Relaxed structures from a DFT study of La on Al's site in Al4Sb3As (P-43m)

They can include metastable forms and reference structures, such as a clean host or a free molecule. Learned potentials proposed many of the starting structures, and made any amorphous part.

A periodic cell (Al23As6LaSb18, charge +2), relaxed in r2SCAN+rVV10 with forces of up to 0.12 eV/Å left:
48
Lattice="-6.0351 -6.0351 6.0351 -6.0351 6.0351 6.0351 -6.0351 0 -12.0703" pbc="T T T"
Sb -9.028 0.057 -9.068
Al -10.562 -1.38 -7.485
Al -7.496 1.44 -7.397
Sb -8.563 -2.693 -6.255
As -12.045 -0.05 -5.97
As -5.924 0.108 -6.04
Sb -9.065 3.029 -5.939
La -11.128 -4.205 -5.36
Al -13.484 -1.46 -4.457
Al -7.237 -1.294 -4.496
Al -10.612 1.39 -4.537
Sb -3.16 -0.082 -3.137
Sb -15.133 -0.025 -2.966
Sb -9.017 -0.025 -2.992
Sb -12.051 3.037 -2.976
Sb -12.044 -2.89 -2.72
Al -10.56 4.715 -1.509
Al -4.585 -1.483 -1.405
Al -13.42 1.291 -1.421
Al -7.444 1.431 -1.417
Al -10.499 -1.38 -1.255
Sb -9.049 3.044 -0.073
As -6.008 -0.031 0.022
Sb -8.914 -3.009 0.074
As -12.006 0.01 0.127
Al -10.623 -4.454 1.443
Al -4.584 1.434 1.401
Al -7.495 4.554 1.427
Al -7.399 -1.444 1.547
Al -10.566 1.523 1.475
Al -13.558 -1.364 1.552
Sb -15.237 0.25 2.838
Sb -9.034 -0.002 3.034
Sb -6.087 2.913 2.964
Sb -5.991 -3.093 3.14
Sb -12.082 -2.978 3.076
Sb -12.046 2.998 3.071
Al -7.666 -4.723 4.446
Al -4.592 4.413 4.529
Al -10.579 -1.45 4.625
Al -13.555 1.403 4.554
Al -7.471 1.392 4.641
As -6.431 5.567 5.695
As -12.1 -0.048 6.027
Sb -8.962 -3.05 6.069
Sb -9.127 2.899 6.055
Al -10.689 1.374 7.5
Al -7.613 4.44 7.538

A periodic cell (Al23As6LaSb18, charge +2, atomic moments summing to 1 μB), relaxed in r2SCAN+rVV10 with forces of up to 0.20 eV/Å left:
48
Lattice="-6.0351 -6.0351 6.0351 -6.0351 6.0351 6.0351 -6.0351 0 -12.0703" pbc="T T T"
Sb -8.973 0.012 -9.084
Al -10.554 -1.386 -7.529
Al -7.488 1.381 -7.359
Sb -8.602 -2.747 -6.221
As -12.019 -0.062 -5.985
As -5.907 0.058 -6.028
Sb -9.031 3.026 -5.956
La -11.388 -3.909 -5.377
Al -13.544 -1.391 -4.497
Al -7.262 -1.322 -4.491
Al -10.573 1.397 -4.549
Sb -3.159 -0.108 -3.129
Sb -8.997 -0.02 -2.984
Sb -12.005 3.008 -3.009
Sb -15.133 -0.007 -2.935
Sb -12.186 -2.758 -2.578
Al -10.546 4.708 -1.553
Al -13.378 1.345 -1.451
Al -4.584 -1.511 -1.399
Al -7.438 1.434 -1.41
Al -10.465 -1.326 -1.212
Sb -9.05 3.048 -0.083
As -5.996 -0.052 0.024
Sb -8.923 -3.042 0.075
As -12.021 0.037 0.141
Al -4.572 1.408 1.419
Al -7.49 4.529 1.424
Al -10.63 -4.472 1.46
Al -7.403 -1.457 1.54
Al -10.558 1.53 1.476
Al -13.585 -1.326 1.559
Sb -15.327 0.324 2.776
Sb -9.028 -0.009 3.024
Sb -6.053 2.908 2.965
Sb -6 -3.132 3.128
Sb -12.095 -2.966 3.069
Sb -12.05 2.976 3.074
Al -7.626 -4.829 4.463
Al -13.579 1.372 4.523
Al -4.593 4.406 4.534
Al -10.57 -1.457 4.61
Al -7.462 1.382 4.616
As -6.27 5.637 5.823
As -12.108 -0.07 6.015
Sb -8.947 -3.09 6.053
Sb -9.109 2.878 6.057
Al -10.686 1.353 7.471
Al -7.561 4.397 7.496

A periodic cell (Al23As6LaSb18, charge +4), relaxed in r2SCAN+rVV10:
48
Lattice="-6.0351 -6.0351 6.0351 -6.0351 6.0351 6.0351 -6.0351 0 -12.0703" pbc="T T T"
Sb -8.979 -0.013 -9.124
Al -10.462 -1.54 -7.412
Al -7.731 1.541 -7.36
As -11.906 0.087 -6.157
As -6.111 0.081 -6.113
Sb -9.184 3.102 -5.861
Sb -9.31 -3.287 -5.703
Al -7.576 -1.511 -4.696
Al -4.608 1.461 -4.687
Al -10.678 1.457 -4.463
La -11.549 -5.064 -3.833
Sb -6.016 -2.941 -3.065
Sb -9.002 0.011 -3.067
Sb -3.062 0.001 -3.132
Sb -12.161 3.093 -2.992
Sb -14.809 -0.14 -2.848
Sb -12.662 -2.308 -2.64
Al -4.558 -1.431 -1.489
Al -7.433 1.435 -1.49
Al -10.558 -1.228 -1.354
Al -10.687 4.593 -1.391
Al -13.534 1.587 -1.233
Sb -9.058 -3.008 -0.065
As -5.985 -0.008 -0.057
Sb -8.985 3.058 -0.058
As -11.973 0.177 0.086
Al -13.407 -1.39 1.346
Al -7.356 -1.503 1.378
Al -4.555 1.411 1.377
Al -7.441 4.628 1.397
Al -10.524 1.532 1.534
Sb -8.913 -0.023 2.936
Sb -5.982 3.01 2.872
Sb -5.877 -3.094 3.006
Sb -12.031 -2.997 2.988
Sb -14.732 -0.181 3.276
Al -7.504 -4.611 4.428
Al -10.571 -1.392 4.495
Al -7.365 1.456 4.476
Al -4.605 4.5 4.526
Al -13.322 1.531 4.688
As -6.218 5.846 5.75
Sb -9.045 -3.042 5.906
Sb -9.062 2.883 5.909
As -11.955 -0.034 6.047
Al -7.393 -1.386 7.071
Al -7.575 4.461 7.32
Al -10.503 1.337 7.44

A periodic cell (Al23As6LaSb18, charge -2), relaxed in r2SCAN+rVV10:
48
Lattice="-6.0351 -6.0351 6.0351 -6.0351 6.0351 6.0351 -6.0351 0 -12.0703" pbc="T T T"
Al -7.372 1.589 -7.624
Sb -8.898 -2.73 -6.093
As -6.023 0.115 -6.067
Sb -9.013 3.025 -6.083
As -12.099 0.001 -5.991
Al -7.391 -1.295 -4.555
Al -10.577 1.463 -4.649
Al -4.59 1.505 -4.636
Al -13.418 -1.545 -4.459
Sb -11.76 -3.244 -3.275
Sb -3.092 0.027 -3.084
Sb -11.987 3.098 -3.123
Sb -6.061 -2.997 -3.002
Sb -9.094 0.013 -2.997
Sb -6.019 2.982 -2.955
Sb -15.048 -0.012 -2.914
Al -10.724 -1.517 -1.525
Al -4.587 -1.438 -1.459
Al -13.423 1.644 -1.485
Al -7.534 1.433 -1.42
Al -10.625 4.584 -1.364
Al -7.391 -4.502 -1.241
Sb -9.066 -2.895 0.039
As -12.133 0.025 0.012
As -6.047 -0.018 -0.021
Sb -9.099 2.978 0.059
La -15.821 0.469 0.565
Al -1.59 -1.49 1.429
Al -4.586 1.426 1.378
Al -7.471 -1.396 1.502
Al -10.667 1.413 1.485
Al -7.536 4.591 1.469
Al -13.515 -1.469 1.589
Sb -3.027 0.081 3.003
Sb -6.113 2.9 2.953
Sb -6.035 -3.005 3.067
Sb -9.086 -0.004 3.064
Sb -14.902 -0.015 3.395
Al -7.637 -4.54 4.543
Al -4.751 4.468 4.506
Al -10.659 -1.406 4.649
Al -4.595 -1.356 4.573
Al -7.526 1.427 4.654
As -6.435 5.846 5.787
Sb -9.075 -2.934 6.086
Sb -9.155 2.956 6.063
As -12.039 -0.009 6.166
Al -10.608 1.391 7.598

A periodic cell (Al23As6LaSb18, charge -2, atomic moments summing to 0.6 μB), relaxed in r2SCAN+rVV10 with forces of up to 0.24 eV/Å left:
48
Lattice="-6.0351 -6.0351 6.0351 -6.0351 6.0351 6.0351 -6.0351 0 -12.0703" pbc="T T T"
Sb -9.006 0.037 -9.074
Al -7.433 1.526 -7.519
Al -10.529 -1.393 -7.43
As -5.992 0.06 -6.079
As -12.053 0.019 -5.995
Sb -9.008 3.012 -5.987
Sb -8.936 -2.867 -5.93
La -11.063 -5.063 -5.248
Al -10.6 1.458 -4.554
Al -4.612 1.508 -4.637
Al -13.473 -1.414 -4.469
Al -7.366 -1.332 -4.55
Al -13.474 4.547 -4.543
Sb -3.082 0.073 -3.074
Sb -11.941 -2.97 -2.99
Sb -5.99 -2.991 -2.986
Sb -9.01 0.042 -2.978
Sb -12.032 3.005 -2.96
Sb -15.089 0.031 -2.898
Al -10.549 4.624 -1.451
Al -4.5 -1.469 -1.429
Al -10.597 -1.385 -1.392
Al -7.448 1.49 -1.42
Al -13.496 1.518 -1.339
As -6.004 -0.025 -0.05
Sb -9.011 -2.948 0.047
Sb -9.042 3.023 0.035
As -12.067 0.013 0.072
Al -4.55 1.386 1.371
Al -13.539 -1.392 1.547
Al -7.422 -1.402 1.484
Al -10.604 1.453 1.485
Al -7.492 4.589 1.507
Sb -6.014 2.892 2.931
Sb -12.045 -2.984 3.046
Sb -5.976 -2.957 3.061
Sb -9.031 0.007 3.056
Sb -15.061 0.123 3.081
Al -7.567 -4.471 4.523
Al -4.57 4.42 4.523
Al -10.625 -1.408 4.638
Al -7.469 1.458 4.639
Al -13.485 1.492 4.651
As -6.758 5.366 5.26
Sb -9.045 -2.937 6.092
As -12.098 0.001 6.091
Sb -9.077 2.945 6.143
Al -10.656 1.394 7.556

A periodic cell (Al23As6LaSb18, charge -1, atomic moments summing to 0.3 μB), relaxed in r2SCAN+rVV10 with forces of up to 0.10 eV/Å left:
48
Lattice="-6.0351 -6.0351 6.0351 -6.0351 6.0351 6.0351 -6.0351 0 -12.0703" pbc="T T T"
Al -7.389 1.583 -7.608
Sb -8.877 -2.701 -6.105
As -6.027 0.12 -6.055
Sb -9.03 3.065 -6.068
As -12.097 0.017 -5.993
Al -10.58 1.47 -4.637
Al -4.577 1.504 -4.632
Al -13.414 -1.529 -4.468
Al -7.387 -1.288 -4.539
Sb -11.775 -3.227 -3.256
Sb -3.086 0.017 -3.081
Sb -12.002 3.096 -3.104
Sb -6.045 -3.009 -3.016
Sb -9.086 0.028 -2.994
Sb -6.007 2.98 -2.958
Sb -15.059 -0.022 -2.912
Al -10.7 -1.508 -1.524
Al -4.585 -1.453 -1.463
Al -13.433 1.613 -1.477
Al -7.523 1.445 -1.418
Al -10.641 4.588 -1.357
Sb -9.052 -2.912 0.031
As -12.127 0.008 0.012
As -6.042 -0.02 -0.029
Sb -9.104 2.977 0.051
La -15.929 0.567 0.646
Al -4.586 1.429 1.365
Al -1.604 -1.496 1.451
Al -7.46 -1.409 1.492
Al -10.65 1.401 1.48
Al -7.536 4.583 1.457
Al -13.499 -1.46 1.593
Sb -6.115 2.897 2.934
Sb -3.039 0.09 3.006
Sb -6.024 -3.01 3.062
Sb -9.074 -0.014 3.059
Sb -14.897 -0.037 3.399
Al -7.626 -4.544 4.525
Al -4.757 4.464 4.489
Al -10.641 -1.424 4.643
Al -4.601 -1.349 4.573
Al -7.526 1.434 4.643
Al -13.409 1.531 4.777
As -6.455 5.805 5.771
Sb -9.054 -2.949 6.081
As -12.039 -0.016 6.149
Sb -9.152 2.95 6.064
Al -10.61 1.386 7.585

A periodic cell (Al23As6LaSb18, charge +1, atomic moments summing to 0.5 μB), relaxed in r2SCAN+rVV10 with forces of up to 0.15 eV/Å left:
48
Lattice="-6.0351 -6.0351 6.0351 -6.0351 6.0351 6.0351 -6.0351 0 -12.0703" pbc="T T T"
Sb -9.008 0.046 -9.077
Al -10.549 -1.372 -7.49
Al -7.49 1.462 -7.406
Sb -8.573 -2.695 -6.232
As -12.046 -0.054 -5.966
As -5.933 0.097 -6.047
Sb -9.055 3.015 -5.957
La -11.158 -4.126 -5.365
Al -7.256 -1.288 -4.487
Al -10.597 1.409 -4.55
Al -13.496 -1.447 -4.433
Sb -3.149 -0.075 -3.124
Sb -9.016 -0.007 -2.982
Sb -12.031 3.012 -2.992
Sb -15.142 -0.011 -2.946
Sb -12.035 -2.89 -2.728
Al -10.563 4.707 -1.532
Al -4.58 -1.495 -1.405
Al -13.408 1.339 -1.438
Al -7.451 1.44 -1.415
Al -10.511 -1.37 -1.267
Sb -9.063 3.048 -0.069
As -6.009 -0.04 0.018
Sb -8.927 -3.01 0.068
As -12.023 0.014 0.119
Al -10.624 -4.47 1.438
Al -4.577 1.42 1.401
Al -7.501 4.538 1.433
Al -7.405 -1.452 1.547
Al -13.572 -1.372 1.544
Al -10.577 1.513 1.471
Sb -15.242 0.245 2.824
Sb -9.034 0 3.033
Sb -6.061 2.912 2.961
Sb -5.996 -3.099 3.142
Sb -12.08 -2.98 3.07
Sb -12.049 2.995 3.068
Al -7.645 -4.753 4.48
Al -13.57 1.398 4.541
Al -4.599 4.411 4.535
Al -10.577 -1.453 4.62
Al -7.465 1.396 4.631
As -6.376 5.585 5.761
As -12.115 -0.056 6.025
Sb -8.962 -3.048 6.073
Sb -9.128 2.887 6.066
Al -10.697 1.362 7.499
Al -7.6 4.414 7.533

A periodic cell (Al23As6LaSb18, charge +3, atomic moments summing to 0.5 μB), relaxed in r2SCAN+rVV10:
48
Lattice="-6.0351 -6.0351 6.0351 -6.0351 6.0351 6.0351 -6.0351 0 -12.0703" pbc="T T T"
Al -7.531 1.467 -7.326
Sb -8.317 -2.617 -6.593
As -12.037 -0.077 -5.965
As -5.906 0.168 -5.992
Sb -9.144 3.043 -5.858
La -10.945 -4.043 -5.513
Al -13.487 -1.516 -4.51
Al -7.224 -1.308 -4.538
Al -10.668 1.363 -4.47
Sb -3.138 -0.09 -3.111
Sb -9.034 -0.081 -3.002
Sb -6.052 3.046 -2.93
Sb -12.039 -2.989 -2.757
Sb -12.19 3.131 -2.846
Al -10.563 4.789 -1.477
Al -4.597 -1.484 -1.407
Al -13.446 1.074 -1.371
Al -7.457 1.397 -1.429
Al -10.497 -1.465 -1.285
Sb -9.065 3.04 -0.108
As -6.009 -0.039 0.027
Sb -8.888 -3.032 0.087
As -11.964 -0.086 0.155
Al -4.627 1.504 1.369
Al -7.514 4.552 1.414
Al -10.582 -4.429 1.498
Al -1.651 -1.524 1.496
Al -7.398 -1.44 1.549
Al -10.558 1.515 1.454
Al -13.561 -1.382 1.598
Sb -15.26 0.289 2.829
Sb -9.037 0.001 3.026
Sb -3.021 0.176 2.974
Sb -6.12 2.931 2.978
Sb -12.055 2.971 3.049
Sb -6.002 -3.114 3.143
Al -7.634 -4.765 4.503
Al -4.523 -1.323 4.481
Al -10.583 -1.428 4.614
Al -13.539 1.384 4.567
Al -7.484 1.382 4.64
Al -4.662 4.415 4.582
As -6.331 5.676 5.862
Sb -8.982 -3.05 6.021
As -12.097 -0.06 6.039
Sb -9.131 2.888 6.067
Al -10.686 1.362 7.505
Sb -9.11 -0.119 9.094

A periodic cell (Al23As6LaSb18, charge +2), relaxed in r2SCAN+rVV10 with forces of up to 0.13 eV/Å left:
48
Lattice="-6.0351 -6.0351 6.0351 -6.0351 6.0351 6.0351 -6.0351 0 -12.0703" pbc="T T T"
Al -7.506 1.479 -7.4
Sb -8.357 -2.604 -6.565
As -12.079 -0.062 -5.96
As -5.909 0.158 -6.033
Sb -9.112 3.016 -5.913
La -10.858 -4.18 -5.462
Al -13.505 -1.517 -4.467
Al -7.231 -1.294 -4.548
Al -10.659 1.374 -4.51
Sb -3.131 -0.083 -3.103
Sb -9.042 -0.07 -3.019
Sb -6.045 3.023 -2.948
Sb -12.169 3.097 -2.879
Sb -12.022 -2.986 -2.839
Al -10.555 4.753 -1.498
Al -4.605 -1.489 -1.422
Al -13.451 1.106 -1.391
Al -7.468 1.397 -1.44
Al -10.523 -1.475 -1.326
Sb -9.071 3.029 -0.102
As -6.028 -0.043 0.015
Sb -8.911 -3.023 0.06
As -11.977 -0.089 0.129
Al -10.576 1.502 1.447
Al -4.638 1.48 1.373
Al -7.526 4.543 1.414
Al -10.584 -4.453 1.472
Al -1.657 -1.551 1.505
Al -7.421 -1.445 1.538
Al -13.561 -1.427 1.57
Sb -15.192 0.219 2.837
Sb -9.056 -0.006 3.026
Sb -3.039 0.139 2.982
Sb -6.132 2.922 2.972
Sb -12.063 2.987 3.034
Sb -6.029 -3.104 3.145
Al -7.651 -4.738 4.526
Al -4.563 -1.338 4.517
Al -10.605 -1.446 4.614
Al -13.545 1.393 4.553
Al -7.503 1.387 4.636
Al -4.665 4.395 4.567
As -6.368 5.641 5.835
Sb -9.01 -3.033 6.044
As -12.114 -0.054 6.034
Sb -9.155 2.896 6.06
Al -10.711 1.372 7.511
Sb -9.147 -0.09 9.099

A periodic cell (Al23As6LaSb18, charge +1, atomic moments summing to 0.5 μB), relaxed in r2SCAN+rVV10 with forces of up to 0.18 eV/Å left:
48
Lattice="-6.0351 -6.0351 6.0351 -6.0351 6.0351 6.0351 -6.0351 0 -12.0703" pbc="T T T"
Sb -8.984 0.042 -9.097
Al -10.495 -1.393 -7.499
Al -7.489 1.438 -7.393
Sb -8.628 -2.78 -6.159
As -12.011 -0.065 -5.985
As -5.935 0.081 -6.039
Sb -9.045 3.029 -5.961
La -11.296 -4.019 -5.33
Al -10.584 1.408 -4.555
Al -13.5 -1.416 -4.452
Al -7.271 -1.315 -4.503
Sb -3.147 -0.073 -3.135
Sb -15.128 0.015 -2.964
Sb -9.003 -0.006 -2.987
Sb -12.011 3.021 -3.013
Sb -12.086 -2.815 -2.642
Al -13.396 1.373 -1.452
Al -10.556 4.713 -1.538
Al -4.569 -1.488 -1.409
Al -7.438 1.449 -1.423
Al -10.486 -1.328 -1.231
Sb -9.052 3.054 -0.075
As -5.994 -0.028 0.011
Sb -8.923 -3.006 0.072
As -12.021 0.051 0.124
Al -10.634 -4.464 1.435
Al -4.559 1.426 1.399
Al -7.489 4.548 1.421
Al -7.394 -1.443 1.538
Al -13.582 -1.329 1.54
Al -10.57 1.537 1.479
Sb -15.278 0.287 2.814
Sb -9.021 0.011 3.022
Sb -6.048 2.92 2.951
Sb -5.983 -3.081 3.127
Sb -12.084 -2.956 3.059
Sb -12.046 3.005 3.077
Al -7.618 -4.763 4.451
Al -13.575 1.403 4.532
Al -4.575 4.422 4.511
Al -10.564 -1.442 4.607
Al -7.442 1.391 4.621
As -6.321 5.613 5.756
As -12.104 -0.045 6.013
Sb -9.105 2.893 6.048
Sb -8.945 -3.05 6.052
Al -10.689 1.382 7.479
Al -7.567 4.422 7.499

A periodic cell (Al23As6LaSb18, charge +1, atomic moments summing to 0.5 μB), relaxed in r2SCAN+rVV10 with forces of up to 0.13 eV/Å left:
48
Lattice="-6.0351 -6.0351 6.0351 -6.0351 6.0351 6.0351 -6.0351 0 -12.0703" pbc="T T T"
Al -7.375 1.534 -7.596
Sb -8.582 -2.466 -6.45
As -5.947 0.148 -6.066
Sb -9.001 3.06 -6.093
La -10.157 -4.912 -5.44
Al -10.541 1.451 -4.664
Al -13.48 -1.491 -4.486
Al -7.309 -1.245 -4.525
Sb -11.842 -3.123 -3.223
Sb -3.104 -0.015 -3.061
Sb -11.964 3.059 -3.111
Sb -9.061 0.018 -3.018
Sb -6.029 3.013 -2.987
Sb -15.124 -0.019 -2.913
Al -13.351 1.457 -1.55
Al -10.631 -1.499 -1.505
Al -4.624 -1.467 -1.457
Al -7.502 1.454 -1.441
Al -10.611 4.615 -1.417
Sb -9.003 -2.957 0.006
As -12.077 -0.026 -0.004
As -6.06 -0.025 -0.021
Sb -9.084 2.999 0.003
Al -10.579 -4.491 1.431
Al -10.615 1.413 1.441
Al -4.624 1.417 1.381
Al -1.613 -1.569 1.489
Al -13.52 -1.439 1.524
Al -7.469 -1.425 1.491
Al -7.54 4.571 1.453
Sb -6.126 2.905 2.944
Sb -9.079 -0.024 3.047
Sb -3.04 0.045 3.034
Sb -12.076 2.993 2.987
Sb -6.064 -3.062 3.075
Sb -15.011 0.03 3.172
Al -4.72 4.424 4.512
Al -7.63 -4.615 4.558
Al -10.644 -1.453 4.63
Al -4.731 -1.353 4.589
Al -7.551 1.441 4.621
Al -13.449 1.469 4.676
As -6.424 5.711 5.81
Sb -9.062 -2.997 6.087
As -12.083 -0.036 6.101
As -6.101 0.044 6.096
Sb -9.184 2.939 6.056
Al -10.663 1.379 7.545

A periodic cell (Al23As6LaSb18), relaxed in r2SCAN+rVV10 with forces of up to 0.11 eV/Å left:
48
Lattice="-6.0351 -6.0351 6.0351 -6.0351 6.0351 6.0351 -6.0351 0 -12.0703" pbc="T T T"
Al -7.399 1.567 -7.584
Sb -8.85 -2.668 -6.124
As -12.1 0.013 -5.974
As -6.028 0.114 -6.039
Sb -9.042 3.083 -6.045
Al -10.586 1.466 -4.615
Al -4.572 1.49 -4.61
Al -13.419 -1.53 -4.46
Al -7.383 -1.291 -4.518
Sb -11.795 -3.207 -3.212
Sb -3.092 -0.002 -3.053
Sb -12.011 3.078 -3.074
Sb -6.051 -3.021 -2.999
Sb -9.088 0.023 -2.984
Sb -15.068 -0.03 -2.896
Sb -6.001 2.96 -2.944
Al -10.683 -1.513 -1.506
Al -13.439 1.579 -1.455
Al -4.597 -1.473 -1.438
Al -7.527 1.439 -1.402
Al -10.655 4.573 -1.338
Sb -9.046 -2.948 0.036
As -12.121 -0.013 0.026
As -6.056 -0.03 -0.007
Sb -9.119 2.955 0.072
La -16.058 0.737 0.765
Al -4.594 1.419 1.378
Al -1.599 -1.517 1.473
Al -7.47 -1.436 1.507
Al -10.657 1.386 1.509
Al -7.546 4.565 1.468
Al -13.477 -1.479 1.599
Sb -6.125 2.882 2.938
Sb -3.037 0.083 3.015
Sb -6.027 -3.017 3.084
Sb -9.078 -0.034 3.08
Sb -14.904 -0.09 3.392
Al -7.614 -4.566 4.532
Al -4.745 4.439 4.475
Al -4.608 -1.344 4.583
Al -10.64 -1.451 4.662
Al -7.531 1.422 4.653
Al -13.415 1.501 4.764
As -6.439 5.757 5.773
Sb -9.044 -2.978 6.092
Sb -9.155 2.934 6.085
As -12.05 -0.025 6.161
Al -10.626 1.382 7.602

A periodic cell (Al23As6LaSb18, charge -1, atomic moments summing to 0.3 μB), relaxed in r2SCAN+rVV10 with forces of up to 0.10 eV/Å left:
48
Lattice="-6.0351 -6.0351 6.0351 -6.0351 6.0351 6.0351 -6.0351 0 -12.0703" pbc="T T T"
Sb -9.003 -0.022 -9.067
Al -10.495 -1.538 -7.388
Al -7.555 1.619 -7.447
As -12.027 -0.014 -6.06
As -6.061 0.001 -6.146
Sb -9.141 3.088 -5.966
Sb -9.304 -3.246 -5.75
Al -7.578 -1.522 -4.72
Al -4.603 1.405 -4.693
Al -10.671 1.451 -4.555
La -11.511 -5.533 -3.825
Sb -6.044 -2.947 -3.058
Sb -9.015 0.014 -3.072
Sb -3.037 -0.01 -3.148
Sb -15.051 0.072 -2.989
Sb -12.117 3.031 -3.01
Sb -12.111 -2.732 -2.875
Al -4.564 -1.425 -1.518
Al -7.442 1.447 -1.511
Al -10.566 -1.305 -1.369
Al -10.497 4.532 -1.441
Al -13.603 1.571 -1.308
As -6.019 -0.021 -0.066
Sb -9.031 -3.007 -0.022
As -12.056 0.085 0.045
Sb -9.021 2.935 0.019
Al -13.425 -1.468 1.449
Al -7.466 -1.429 1.413
Al -4.548 1.37 1.382
Al -7.45 4.556 1.413
Al -10.62 1.458 1.514
Sb -6.002 2.924 2.918
Sb -11.98 -3.055 2.982
Sb -5.985 -2.926 2.992
Sb -9.027 -0.018 3.02
Sb -14.763 -0.065 3.187
Al -7.534 -4.543 4.396
Al -4.593 4.539 4.438
Al -10.582 -1.463 4.596
Al -7.429 1.414 4.56
Al -13.365 1.494 4.668
As -6.307 5.819 5.597
Sb -9.142 2.902 5.94
Sb -9.001 -3.039 6.03
As -12 -0.025 6.084
Al -7.587 4.461 7.3
Al -7.496 -1.375 7.475
Al -10.633 1.429 7.539

A periodic cell (Al23As6LaSb18, charge -1, atomic moments summing to 0.3 μB), relaxed in r2SCAN+rVV10 with forces of up to 0.18 eV/Å left:
48
Lattice="-6.0351 -6.0351 6.0351 -6.0351 6.0351 6.0351 -6.0351 0 -12.0703" pbc="T T T"
Sb -9.003 0.055 -9.08
Al -10.545 -1.391 -7.457
Al -7.425 1.538 -7.509
As -6.001 0.067 -6.057
Sb -8.922 -2.836 -5.977
As -12.048 0.013 -6.002
Sb -9.018 3.051 -6.001
La -10.913 -5.057 -5.153
Al -10.592 1.463 -4.581
Al -4.596 1.499 -4.614
Al -13.473 -1.435 -4.496
Al -7.379 -1.331 -4.538
Sb -11.934 -2.964 -2.997
Sb -5.999 -2.991 -2.993
Sb -9.018 0.052 -2.982
Sb -3.047 0.084 -3.039
Sb -12.013 3.049 -3.006
Sb -15.08 0.027 -2.91
Al -4.529 -1.447 -1.452
Al -10.595 -1.374 -1.394
Al -13.485 1.546 -1.386
Al -7.453 1.495 -1.426
Al -10.559 4.643 -1.429
As -12.069 0.044 0.043
As -6.02 -0.021 -0.048
Sb -9.059 3.02 0.029
Sb -9.025 -2.945 0.054
Al -4.556 1.391 1.354
Al -13.525 -1.366 1.531
Al -7.437 -1.41 1.487
Al -10.607 1.453 1.487
Al -7.516 4.589 1.496
Sb -6.045 2.879 2.904
Sb -12.052 -2.982 3.033
Sb -5.991 -2.967 3.062
Sb -9.04 0.005 3.054
Sb -14.993 0.12 3.156
Al -4.59 4.389 4.468
Al -7.516 -4.499 4.586
Al -10.628 -1.417 4.63
Al -7.471 1.449 4.626
Al -13.443 1.52 4.705
As -6.673 5.356 5.41
Sb -9.046 -2.951 6.075
As -12.094 -0.014 6.107
Sb -9.159 2.891 6.075
Al -7.595 4.43 7.507
Al -10.676 1.38 7.569

A periodic cell (Al47As12LaSb36), relaxed in r2SCAN+rVV10 with forces of up to 0.16 eV/Å left:
96
Lattice="6.0351 12.0703 6.0351 6.0351 6.0351 -12.0703 -6.0351 12.0703 -6.0351" pbc="T T T"
Sb 3.002 12.112 -15.069
Sb -0.013 15.14 -15.067
Sb 3.192 18.059 -14.747
Al 4.55 25.593 -13.494
Al 1.436 16.65 -13.422
Al 4.693 19.648 -13.382
As -0.008 18.157 -12.063
Sb 3.01 9.097 -12.038
As -0.012 12.11 -12.046
As 6.024 12.094 -12.043
Sb 3.044 15.084 -12.036
Sb 3.018 21.184 -12.04
As 6.041 24.189 -12.045
Al 4.692 10.541 -10.558
Al 1.518 13.479 -10.621
Al 7.481 13.549 -10.616
Al -1.435 16.692 -10.633
Al 4.599 16.697 -10.608
Al 1.454 19.591 -10.615
Al 4.585 22.75 -10.595
Al 7.476 25.649 -10.601
Sb 6.296 8.853 -9.26
Sb 0.081 15.113 -9.121
Sb 8.986 18.11 -9.105
Sb 2.997 6.077 -9.029
Sb -0.003 9.108 -9.02
Sb 3.06 12.026 -9.04
Sb 9.038 12.091 -9.042
Sb 6.023 15.102 -9.039
Sb 3.035 18.153 -9.043
Sb 6.038 21.161 -9.046
Sb 3.013 24.187 -9.031
Sb -3.067 12.127 -8.937
Al 4.686 7.554 -7.593
Al 7.45 10.547 -7.572
Al 10.486 19.587 -7.558
Al 4.582 13.521 -7.475
Al -1.391 13.681 -7.5
Al 1.478 16.679 -7.496
Al 7.459 16.682 -7.473
Al 4.598 19.607 -7.464
Al 1.445 22.739 -7.472
Al 7.469 22.727 -7.456
Al 4.578 25.64 -7.459
Al 1.429 10.685 -7.447
As 11.648 17.841 -6.296
Sb 3.055 9.076 -6.11
As 6.017 12.012 -6.08
Sb -2.803 15.477 -6.131
As 0.096 18.187 -6.071
Sb 2.995 3.057 -6.016
As -0.021 6.077 -6.032
Sb -3.06 9.178 -6.004
As -0.055 12.137 -5.988
Sb 8.948 15.025 -6.03
Sb 3.028 15.112 -6.025
As 6.029 18.14 -6.018
Sb 3.06 21.219 -6.019
La -4.031 12.897 -5.27
Al 1.502 7.514 -4.663
Al 4.568 10.63 -4.601
Al 7.412 13.457 -4.602
Al 1.443 13.573 -4.566
Al 10.464 16.58 -4.569
Al 4.588 16.694 -4.568
Al 1.53 19.586 -4.638
Al 7.47 19.593 -4.573
Al -1.407 10.64 -4.45
Al -1.304 16.839 -4.536
Al 4.584 22.775 -4.518
Sb 3.04 6.096 -3.066
Sb -0.075 21.021 -3.132
Sb -0.004 3.052 -2.978
Sb 0.071 9.017 -3.015
Sb 6.043 9.097 -3.016
Sb 3.019 12.097 -3.023
Sb 6.031 15.094 -3.024
Sb 0.029 15.151 -2.981
Sb 3.037 18.161 -2.987
Al 1.272 22.588 -1.567
Al 1.442 4.714 -1.486
Al 4.604 7.52 -1.459
Al -1.435 7.504 -1.439
Al 1.457 10.655 -1.448
Al 4.581 13.551 -1.443
Al 1.473 16.717 -1.414
Al 7.456 16.691 -1.45
Al 4.571 19.642 -1.414
Sb 3.015 9.064 -0.01
As 0.053 12.091 0.044
As 6.033 12.111 0.017
Sb 3.04 15.13 0.021
Al 4.564 10.657 1.424
Al 1.446 13.566 1.444
Al 7.472 13.559 1.477
Al 4.59 16.707 1.478
